Cu₂HgSiS₄ (space group I-42m, #121), temperature: 300 by Boltzmann equation in r²SCAN -> κ_l,avg (300 K, phonon BTE, r2SCAN) 1.64 W/m·K, lowest directional κ_L at 300 K (r2SCAN, phonon BTE) 1.02 W/m·K, anisotropy factor κ_lat(max)/κ_lat(min) at T = 300 K from the BTE with the r2SCAN meta-GGA 1.91, mean relative spectral width of the phonon modes at 300 K from Boltzmann transport theory at the r²SCAN level 4.40 %, wave-like tunneling fraction of the lattice thermal conductivity at 300 K from the Boltzmann transport equation with r2SCAN 8.91 %
CaSn₄Te₅ (space group Immm, #71), temperature: 300 by Boltzmann equation in r²SCAN+rVV10 -> κ_l,avg (300 K, phonon BTE, r2SCAN) 1.28 W/m·K, minimum over directions of the lattice thermal conductivity (LTC) at 300 K using r²SCAN with a dispersion correction 0.87 W/m·K, ratio of the largest to the smallest principal lattice thermal conductivity at 300 K in r2SCAN with van der Waals interactions 2.13, mode-averaged phonon linewidth normalized by frequency at 300 K in r2SCAN with van der Waals corrections 5.5 %, wave-like tunneling fraction of the lattice thermal conductivity at 300 K from the Boltzmann transport equation with r2SCAN 26.65 %
Y₃VO₆ (space group Cmc2₁, #36), temperature: 300 by Boltzmann equation in r²SCAN (remark: without scattering by spins) -> κ_l,avg (300 K, phonon BTE, r2SCAN) 4.49 W/m·K, smallest principal value of the lattice thermal conductivity tensor at 300 K calculated with the r²SCAN functional 3.21 W/m·K, r2SCAN anisotropy ratio (max/min) of the lattice thermal conductivity κ_L at 300 K 1.86
Sr₃Al₃NbSi₂O₁₄ (space group P321, #150), temperature: 300 by Boltzmann equation in r²SCAN -> κ_l,avg (300 K, phonon BTE, r2SCAN) 2.67 W/m·K, lowest directional κ_L at 300 K (r2SCAN, phonon BTE) 2.28 W/m·K, anisotropy factor κ_lat(max)/κ_lat(min) at T = 300 K from the BTE with the r2SCAN meta-GGA 1.51, mean phonon Γ/ω (r2SCAN, 300 K) 2.2 %, wave-like tunneling fraction of the lattice thermal conductivity at 300 K from the Boltzmann transport equation with r2SCAN 21.00 %